C8H16N4S2 (space group No. 2) / r2SCAN+rVV10 shifted to the HSE06 gap / refractive index at long wavelengths: 1.76 / electronic permittivity: 3.11 / refractive index at 589 nm: 1.82 / birefringence at long wavelengths: 0.261 / birefringence at 589 nm: 0.327 / onset of direct absorption at 1 per μm: 2.70 eV
Ni3RuRh3 (space group No. 176) / r2SCAN+SOC / magnetic anisotropy constant: 0.47 MJ/m³ / magnetic anisotropy energy: 0.085 meV per magnetic atom / magnetic anisotropy field: 2.7 T / magnetic hardness parameter: 1.76 / bound on the energy product: 38 kJ/m³ / spin magnetisation: 0.44 T
Rb2In2Sb3 (space group No. 14) / r2SCAN+rVV10 / band centre from the valence band top (filled shells, Sb 5s): -8.55 eV / electrons per atom (filled shells, Sb 5p): 3.8 / band centre from the valence band top (filled shells, Sb 5p): -1.76 eV
Sc6HfIn5 (space group No. 71) / r2SCAN meta-GGA / volume: 22.5 Å³/atom
CuNi5Te8 (space group No. 216) / r2SCAN meta-GGA / unscreened plasma energy of free electrons: 3.49 eV / lowest plasmon: 17.64 eV / plasmonic quality −ε1/ε2 at 633 nm: 0.30 / sunlight absorbed by an opaque piece: 39 % / daylight through a 10 nm film: 33 % / mean interband ε2 from 800 to 2500 nm: 39
Mg2Pt5Cu (space group No. 139) / r2SCAN meta-GGA / reflectance (450 nm): 62 % / reflectance (550 nm): 61 % / reflectance (633 nm): 60 % / reflectance (650 nm): 60 %
Rb2GaTiCl6 (space group No. 12) / r2SCAN+U+rVV10 / magnetic moment: 0.00 μB/atom
GaAl8 (space group No. 139) / r2SCAN meta-GGA / volume: 16.0 Å³/atom
SrEuMnSe3 (space group No. 63) / r2SCAN+rVV10 / computed band gap: 0.13 eV
NaSm2US6 (space group R3) / r2SCAN+rVV10 / net moment without 4f moments: 0.00 μB per formula unit
Sc5Mg2 (space group No. 139) / r2SCAN meta-GGA / plasma frequency: 2.22 eV / rms Fermi velocity: 3.35 ×10⁵ m/s / resistivity times mean free path: 38.6 ×10⁻¹⁶ Ω m² / lowest plasma frequency: 0.73 eV / highest plasma frequency: 2.67 eV / resistivity times mean free path along best axis: 27.4 ×10⁻¹⁶ Ω m²
SrLaZn2 (space group No. 123) / r2SCAN meta-GGA / elastic constant (C11): 61.7 GPa / elastic constant (C12): 26.8 GPa / elastic constant (C13): 21.8 GPa / elastic constant (C33): 68.1 GPa / elastic constant (C44): 24.5 GPa / elastic constant (C66): 29.6 GPa